DFT results

Compound	Space group	System	Theory	Remark	net spin magnetization integrated over the cell [μB]	Maximum local spin moment [μB]
Al<sub>3</sub>Ga<sub>3</sub>N<sub>4</sub>P<sub>2</sub>	#115	Al<sub>P</sub> (q = 0), 48 atoms per supercell	DFT (PBEsol)	doubtful: the moment doesn't fit the electron count, so bands are partly filled on this k-mesh	0.667	0.111
ScTi2VO6	R3	neutral Ti-on-Sc antisite, 40-atom cell	hybrid DFT (HSE06)	doubtful	7	2.467
AlN	Fm-3m	Mo substituting for Al, 1 in 27	DFT (PBEsol)	-	3	1.628
Si11C	Pmm2	neutral Si vacancy (site 7 of 7), 48-atom cell	MS1	doubtful: the moment doesn't fit the electron count, so bands are partly filled on this k-mesh	1.788	0.282
NiBaO3	#186	Se_Ni, 1 of 6 replaced	DFT (r2SCAN)	-	2	1.562
orthorhombic BeSiN<sub>2</sub>	#33	Co<sub>Be</sub>, 1 of 8 replaced	r2SCAN+rVV10	-	3	2.336
ε-MoO<sub>3</sub>	-	Pt<sub>Mo</sub>, Pt doping level: 25%	EV93	-	2	0.816
cubic BaSnO3	Pm-3m	Y substituting for Sn, 1 in 8	rev-vdW-DF2	doubtful	0.008	0.000
Al<sub>2</sub>TiCl<sub>8</sub>	#15	Ta<sub>Ti</sub>, 1 of 4 replaced	optPBE-vdW	-	8.996	1.917
ordered Rb<sub>0.75</sub>K<sub>0.25</sub>H	#221	V<sub>H</sub> (q = 0) (next to 6 Rb), 32 atoms per supercell	r2SCAN+D3(BJ)-ATM	-	1	0.020
CuGaSiO4	I212121	Sb substituting for Si, 1 in 4	DFT (r2SCAN)	-	1	0.409
chalcopyrite ZnSiAs2	I-42d	Ir substituting for Si, 1 in 8	DFT (r2SCAN)	doubtful	1	0.337